DFT results

## Ge3Si7 (P1), neutral silicon self-interstitial, 30-atom supercell, Ge-rich conditions
GGA-PBE results
defect formation energy: 3.66 eV